{"formula": "C15 HfZn2", "sg": "Fd-3m", "case": "W substituting for Hf, 1 in 8", "xc": "r²SCAN", "electronic density of states near the Fermi level (within about 0.4 eV) [states/eV per atom]": 0.801}
{"formula": "trigonal Rh3Hf3Si2Ge", "sg": "P3, no. 143", "xc": "r2SCAN+rVV10", "electronic density of states near the Fermi level (within about 0.4 eV) [states/eV per atom]": 0.517}